DFT results

1. copper tungstate (P2<sub>1</sub>/c, No. 14): r2SCAN+U electrons per atom (filled shells, Cu 3d) 9.1, band centre from the valence band top (filled shells, Cu 3d) -3.27 eV, electrons per atom (filled shells, W 5d) 3.0, band centre from the valence band top (filled shells, W 5d) -4.54 eV, electrons per atom (filled shells, O 2p) 4.9, band centre from the valence band top (filled shells, O 2p) -2.95 eV
2. Zr<sub>4</sub>In<sub>2</sub>N (I4<sub>1</sub>/amd, No. 141): r2SCAN electrons per atom (filled shells, Zr 4d) 2.9, band centre from the Fermi level (filled shells, Zr 4d) -1.98 eV, electrons per atom (filled shells, In 5s) 1.1, band centre from the Fermi level (filled shells, In 5s) -6.20 eV, electrons per atom (filled shells, In 5p) 2.3, band centre from the Fermi level (filled shells, In 5p) -2.40 eV
3. As1 Ca4 N1 Se1 (I4mm): r2SCAN electrons per atom (filled shells, As 4s) 1.8, band centre from the valence band top (filled shells, As 4s) -9.45 eV, electrons per atom (filled shells, As 4p) 5.0, band centre from the valence band top (filled shells, As 4p) -1.31 eV, electrons per atom (filled shells, N 2p) 4.9, band centre from the valence band top (filled shells, N 2p) -1.34 eV
4. TiRh<sub>4</sub>Zn<sub>2</sub>Ge (P4/mmm, No. 123): r2SCAN electrons per atom (filled shells, Ge 4s) 1.4, band centre from the Fermi level (filled shells, Ge 4s) -10.35 eV, electrons per atom (filled shells, Ge 4p) 3.0, band centre from the Fermi level (filled shells, Ge 4p) -5.02 eV
5. Ca<sub>4</sub>Au<sub>5</sub>Ge<sub>2</sub> (P2/m, No. 10): r2SCAN electrons per atom (filled shells, Au 5d) 9.8, band centre from the Fermi level (filled shells, Au 5d) -4.69 eV, electrons per atom (filled shells, Ge 4s) 1.6, band centre from the Fermi level (filled shells, Ge 4s) -8.51 eV, electrons per atom (filled shells, Ge 4p) 3.5, band centre from the Fermi level (filled shells, Ge 4p) -2.71 eV
6. Ti<sub>5</sub>NbCo<sub>4</sub> (P4/mmm, No. 123): r2SCAN electrons per atom (filled shells, Ti 3d) 2.9, band centre from the Fermi level (filled shells, Ti 3d) -2.18 eV, electrons per atom (filled shells, Nb 4d) 4.5, band centre from the Fermi level (filled shells, Nb 4d) -1.86 eV, electrons per atom (filled shells, Co 3d) 7.8, band centre from the Fermi level (filled shells, Co 3d) -2.66 eV
7. Sc<sub>4</sub>AsSeS<sub>2</sub> (P2/m, No. 10): r2SCAN electrons per atom (filled shells, Se 4p) 4.8, band centre from the Fermi level (filled shells, Se 4p) -4.90 eV, electrons per atom (filled shells, S 3p) 4.8, band centre from the Fermi level (filled shells, S 3p) -5.63 eV
8. Rb<sub>4</sub>SnO<sub>3</sub> (Cc, No. 9): r2SCAN+rVV10 electrons per atom (filled shells, Rb 4p) 5.9, band centre from the valence band top (filled shells, Rb 4p) -11.28 eV, electrons per atom (filled shells, Sn 5s) 1.2, band centre from the valence band top (filled shells, Sn 5s) -5.02 eV, electrons per atom (filled shells, Sn 5p) 1.6, band centre from the valence band top (filled shells, Sn 5p) -2.23 eV
9. LuAlB<sub>4</sub> (Pbam, No. 55): r2SCAN electrons per atom (filled shells, B 2p) 2.6, band centre from the Fermi level (filled shells, B 2p) -5.14 eV
10. PrPdIn<sub>2</sub> (I4mm, No. 107): r2SCAN electrons per atom (filled shells, Pr 5d) 2.2, band centre from the Fermi level (filled shells, Pr 5d) -2.12 eV, electrons per atom (filled shells, Pd 4d) 9.3, band centre from the Fermi level (filled shells, Pd 4d) -3.08 eV, electrons per atom (filled shells, In 5s) 1.1, band centre from the Fermi level (filled shells, In 5s) -5.64 eV
11. LuAuIn (P-62m, No. 189): r2SCAN electrons per atom (filled shells, Lu 5d) 2.2, band centre from the Fermi level (filled shells, Lu 5d) -2.84 eV, electrons per atom (filled shells, Lu 4f) 14, band centre from the Fermi level (filled shells, Lu 4f) -5.53 eV, electrons per atom (filled shells, Au 5d) 9.5, band centre from the Fermi level (filled shells, Au 5d) -5.42 eV
12. C<sub>14</sub>H<sub>24</sub>Cl<sub>2</sub>N<sub>4</sub>O<sub>10</sub> (P-1, No. 2): r2SCAN+rVV10 electrons per atom (filled shells, N 2p) 3.6, band centre from the valence band top (filled shells, N 2p) -4.91 eV, electrons per atom (filled shells, Cl 3p) 1.4, band centre from the valence band top (filled shells, Cl 3p) -7.24 eV
13. Ba3InGe (Fmmm): r2SCAN electrons per atom (filled shells, Ba 5p) 6.0, band centre from the Fermi level (filled shells, Ba 5p) -14.16 eV, electrons per atom (filled shells, In 5s) 1.5, band centre from the Fermi level (filled shells, In 5s) -5.01 eV, electrons per atom (filled shells, In 5p) 3.0, band centre from the Fermi level (filled shells, In 5p) -1.06 eV
14. Sc<sub>2</sub>InN (P6<sub>3</sub>/mmc, No. 194): r2SCAN electrons per atom (filled shells, N 2p) 4.2, band centre from the Fermi level (filled shells, N 2p) -4.15 eV
15. La<sub>2</sub>CdIn (Fm-3m, No. 225): r2SCAN electrons per atom (filled shells, La 5d) 2.3, band centre from the Fermi level (filled shells, La 5d) -1.58 eV, electrons per atom (filled shells, La 4f) 0.1, band centre from the Fermi level (filled shells, La 4f) -0.92 eV, electrons per atom (filled shells, Cd 4d) 9.9, band centre from the Fermi level (filled shells, Cd 4d) -9.03 eV
16. rhombohedral CuTi<sub>2</sub>S<sub>4</sub>: r2SCAN electrons per atom (filled shells, Cu 3d) 9.6, band centre from the Fermi level (filled shells, Cu 3d) -2.92 eV, electrons per atom (filled shells, Ti 3d) 2.7, band centre from the Fermi level (filled shells, Ti 3d) -3.25 eV, electrons per atom (filled shells, S 3p) 4.7, band centre from the Fermi level (filled shells, S 3p) -4.03 eV
17. Cs6Au3HBr2 (C2/m): r2SCAN+rVV10 electrons per atom (filled shells, Br 4p) 5.8, band centre from the valence band top (filled shells, Br 4p) -2.20 eV
18. calcium monofluoride (P4/nmm, No. 129): r2SCAN+rVV10 electrons per atom (filled shells, F 2p) 5.8, band centre from the Fermi level (filled shells, F 2p) -8.21 eV
19. K<sub>3</sub>ErSi<sub>3</sub>O<sub>8</sub>(OH)<sub>2</sub> (Pnma, No. 62): r2SCAN electrons per atom (filled shells, K 3p) 6.0, band centre from the valence band top (filled shells, K 3p) -11.35 eV, electrons per atom (filled shells, Er 5d) 1.2, band centre from the valence band top (filled shells, Er 5d) -2.30 eV, electrons per atom (filled shells, H 1s) 0.4, band centre from the valence band top (filled shells, H 1s) -6.24 eV
20. Ru<sub>2</sub>SnGe (P4/mmm, No. 123): r2SCAN electrons per atom (filled shells, Ge 4s) 1.3, band centre from the Fermi level (filled shells, Ge 4s) -9.88 eV, electrons per atom (filled shells, Ge 4p) 2.5, band centre from the Fermi level (filled shells, Ge 4p) -4.83 eV
21. V4Cr3Ru2 (P-3m1): r2SCAN electrons per atom (filled shells, V 3d) 3.9, band centre from the Fermi level (filled shells, V 3d) -2.16 eV, electrons per atom (filled shells, Cr 3d) 5.1, band centre from the Fermi level (filled shells, Cr 3d) -2.21 eV, electrons per atom (filled shells, Ru 4d) 7.3, band centre from the Fermi level (filled shells, Ru 4d) -3.52 eV
22. CaCuZnSn<sub>2</sub> (I-4m2, No. 119): r2SCAN electrons per atom (filled shells, Sn 5p) 3.7, band centre from the Fermi level (filled shells, Sn 5p) -2.97 eV
23. La<sub>3</sub>Pt<sub>2</sub>Sn<sub>4</sub> (C2/m, No. 12): r2SCAN electrons per atom (filled shells, Sn 5s) 1.4, band centre from the Fermi level (filled shells, Sn 5s) -7.65 eV, electrons per atom (filled shells, Sn 5p) 2.7, band centre from the Fermi level (filled shells, Sn 5p) -2.68 eV
24. CaNi<sub>2</sub>Sn (Pmma, No. 51): r2SCAN electrons per atom (filled shells, Ni 3d) 9.0, band centre from the Fermi level (filled shells, Ni 3d) -1.71 eV, electrons per atom (filled shells, Sn 5s) 1.6, band centre from the Fermi level (filled shells, Sn 5s) -7.70 eV, electrons per atom (filled shells, Sn 5p) 3.3, band centre from the Fermi level (filled shells, Sn 5p) -2.89 eV
25. HfRh6Sb (P4/mmm): r2SCAN electrons per atom (filled shells, Sb 5p) 3.0, band centre from the Fermi level (filled shells, Sb 5p) -5.24 eV
26. Ni<sub>3</sub>Au<sub>2</sub>Ga<sub>8</sub> (Cmmm, No. 65): r2SCAN electrons per atom (filled shells, Ga 4p) 2.2, band centre from the Fermi level (filled shells, Ga 4p) -4.30 eV
27. YNbO<sub>2</sub>(SeO<sub>3</sub>)<sub>2</sub> (Cmce, No. 64): r2SCAN electrons per atom (filled shells, O 2p) 4.9, band centre from the valence band top (filled shells, O 2p) -3.18 eV
28. TaNb<sub>4</sub>Au (P2/m, No. 10): r2SCAN electrons per atom (filled shells, Ta 5d) 3.9, band centre from the Fermi level (filled shells, Ta 5d) -1.95 eV, electrons per atom (filled shells, Nb 4d) 4.3, band centre from the Fermi level (filled shells, Nb 4d) -1.79 eV, electrons per atom (filled shells, Au 5d) 9.5, band centre from the Fermi level (filled shells, Au 5d) -5.29 eV
29. PdZr<sub>2</sub>Te<sub>4</sub> (C2/m, No. 12): r2SCAN+rVV10 electrons per atom (filled shells, Pd 4d) 9.4, band centre from the Fermi level (filled shells, Pd 4d) -2.92 eV, electrons per atom (filled shells, Zr 4d) 3.0, band centre from the Fermi level (filled shells, Zr 4d) -2.85 eV, electrons per atom (filled shells, Te 5s) 1.8, band centre from the Fermi level (filled shells, Te 5s) -11.73 eV
30. SrMn2CrF8 (Cmmm): r2SCAN+U electrons per atom (filled shells, Mn 3d) 5.1, band centre from the valence band top (filled shells, Mn 3d) -3.79 eV, electrons per atom (filled shells, Cr 3d) 4.3, band centre from the valence band top (filled shells, Cr 3d) -1.81 eV, electrons per atom (filled shells, F 2p) 5.7, band centre from the valence band top (filled shells, F 2p) -6.30 eV
31. praseodymium orthoferrite (PrFeO<sub>3</sub>): r2SCAN+U electrons per atom (filled shells, Pr 5d) 1.2, band centre from the valence band top (filled shells, Pr 5d) -2.98 eV, electrons per atom (filled shells, Fe 3d) 5.7, band centre from the valence band top (filled shells, Fe 3d) -5.46 eV, electrons per atom (filled shells, O 2p) 5.0, band centre from the valence band top (filled shells, O 2p) -2.46 eV
32. FeRh<sub>5</sub>Ga<sub>4</sub> (P4/mmm, No. 123): r2SCAN electrons per atom (filled shells, Ga 4p) 2.1, band centre from the Fermi level (filled shells, Ga 4p) -4.88 eV